First-principles data

Y<sub>2</sub>PdIn (P4/mmm) by r²SCAN -> Y 4d electron count per atom (filled states) 2.0, occupied Y 4d band center relative to the Fermi level -2.12 eV, Pd 4d electron count per atom (filled states) 9.3, occupied Pd 4d band center relative to the Fermi level -3.00 eV, In 5s electron count per atom (filled states) 1.2, occupied In 5s band center relative to the Fermi level -5.99 eV
C<sub>16</sub>H<sub>15</sub>ClN<sub>2</sub>O<sub>6</sub> (P-1) by r²SCAN+rVV10 shifted to the HSE06 gap -> calculated E<sub>onset</sub> − E<sub>g</sub> 0.82 eV, absorption threshold for vertical transitions at α = 10 μm⁻¹ 4.15 eV, direct absorption coefficient at 589 nm 0.00 per μm, photovoltaic efficiency limit of a 0.5 μm film from direct optical transitions 3.2 %